Calculated properties

KSn2Cl5 [I4/mcm, no. 140] was studied in PBE, where its V/N equals 29.7 Å³ per atom.
Fe3Ni [Fm-3m, no. 225] was studied in CHGNet 0.3.0 (machine-learned potential), where its V/N equals 11.6 Å³ per atom.